Compound	Symmetry	Functional	Remark	ΔHf [eV atom⁻¹]
Al4P3Sb	Pmm2, #25	PET-OMat-S (machine-learned potential)	-	-0.47
CaAgSbO4	I-4, #82	GGA-PBEsol	-	-1.43
Al2AsSb	P-4m2, #115	r²SCAN	-	-0.41
CdSn3O4	Amm2, #38	LAK	doubtful: it includes the strain energy of another functional's geometry	-1.34
Zn2PdLaCa	Imm2, #44	AM05	doubtful: it includes the strain energy of another functional's geometry	-0.43
ZnAt2	P4_2/nmc, #137	r2SCAN+D3(BJ)	-	-0.73
SnAuY	P6_3mc, #186	LDA	-	-0.91
GaNiZnBa	R3m, #160	r²SCAN	-	-0.30
CdCuAgSiTe4	I-4, #82	GGA-PBEsol	-	-0.12
Sn2CdPbSe4	C2/m, #12	HSE06	doubtful: it includes the strain energy of another functional's geometry	-0.49
Pt2Ta5Zr	P-4m2, #115	GGA-PBEsol	-	-0.45
YInNa2IBr5	P1, #1	GGA-PBEsol	-	-1.57
InB4PSb2As2	P1, #1	optB86b-vdW	doubtful: it includes the strain energy of another functional's geometry	0.22
ScFe	Pm-3m	r²SCAN	-	0.09
In4Br3Cl	Cm, #8	SevenNet-l3i5 (machine-learned potential)	-	-0.78
In5Hf	Cmmm, #65	HSE06	-	-0.01
MnTa	Pm-3m, #221	PET-OMat-S (machine-learned potential)	-	-0.29
LiPdBa2	R3m, #160	GGA-PBEsol	-	-0.28
ZnBe5	F-43m, #216	MACE-MPA-0 (machine-learned potential)	-	0.07
PbInS3	P-31m, #162	r2SCAN+D3(BJ)	-	-0.48
SnTaBa2O6	Fm-3m, #225	GGA-PBEsol	-	-2.62
AlTa2ZrC2	P6_3/mmc, #194	BEEF-vdW	-	-0.69
TaWB	Cmcm	HSE06	-	-0.63
VAg2CdS4	I-4, #82	OFR2	doubtful: it includes the strain energy of another functional's geometry	-0.54